Calculated properties

Calculations on Sc on In's site in zinc-blende InP (F-43m) (in its lowest form at each charge) with DFT-HSE06 yield a principal value of the isotropic elastic dipole tensor, P, for q = 0 (positive = expansive) of 0.5 eV.
Calculations on the silver interstitial (Ag_{i}) in zinc-blende GaAs (F-43m) (in its lowest form at each charge) with DFT-r2SCAN yield a principal value of the isotropic elastic dipole tensor, P, for q = +1 and E_F = E_VBM (positive = expansive) of 8.2 eV.
Calculations on S on As's site in zinc-blende AlAs (F-43m) (in its lowest form at each charge) with DD-r²SCAN (remark: not checked against measurements) yield a principal value of the isotropic elastic dipole tensor, P, for q = +1 and E_F = E_VBM (positive = expansive) of -2.7 eV.
Calculations on indium substituting for zinc (In_{Zn}) in cubic ZnSe (in its lowest form at each charge) with DFT-HSE06 (remark: not checked against measurements) yield a principal value of the isotropic elastic dipole tensor, P, for q = +1 and E_F = E_VBM (positive = expansive) of 5.5 eV.